Formula, Symmetry, Functional, Result
TaHfInC, "P-3m1, trigonal", SCAN, mean density of states in a window of roughly ±0.2 eV centred on E_F 0.254 states/eV per atom
Ta3W2Mo, "P3m1, trigonal", DFT (PBEsol), mean density of states in a window of roughly ±0.2 eV centred on E_F 0.759 states/eV per atom; Drude plasma energy ħω_p averaged over directions 7.367 eV; unscreened plasma energy in the basal plane 7.521 eV; Drude plasma frequency for light polarized along c 7.050 eV; ρ_0λ averaged over transport directions 7.125 10⁻¹⁶ Ω m²; in-plane ρ_0 × λ (⊥ c) 6.769 10⁻¹⁶ Ω m²